First-principles data

compound  space group  functional  result
Y₂CoInC  P4/mmm, No. 123  r²SCAN  free-carrier plasma frequency 2.59 eV; square root of the mean-square Fermi velocity 3.04 ×10⁵ m/s; resistivity–mean free path product (ρλ) 25.5 ×10⁻¹⁶ Ω m²; smallest principal plasma frequency 2.47 eV; maximum plasma energy ħω_p 2.64 eV; ρ0λ along the best axis 24.9 ×10⁻¹⁶ Ω m²
HfZrFeCo  F4̄3m, No. 216  r²SCAN  imaginary part of the interband dielectric function at 0.5 eV 38; imaginary part of the interband dielectric function at 0.75 eV 17; imaginary part of the interband dielectric function at 1 eV 15; imaginary part of the interband dielectric function at 1.25 eV 14; imaginary part of the interband dielectric function at 1.5 eV 14; imaginary part of the interband dielectric function at 2 eV 23
CrSb₃(PO₄)₆  R3, No. 146  r2SCAN+U  shear elastic modulus 51.4 GPa; modulus of elasticity 125 GPa; ν 0.21; ρ_calc 3.71 g/cm³; incompressibility K 72.3 GPa; universal anisotropy index A^U 0.53
GdNpO4  P4/mmm  r2SCAN+U  EFG tensor eigenvalue Vzz for Gd -5.00 ×10²¹ V/m²; electric field gradient asymmetry η at the gadolinium nucleus 0.00; size of the Gd NMR quadrupolar coupling CQ 154 MHz; frequency of the uppermost Gd NQR line 76.8 MHz; EFG tensor eigenvalue Vzz for O 2.32 ×10²¹ V/m²; electric field gradient asymmetry η at the oxygen nucleus 0.51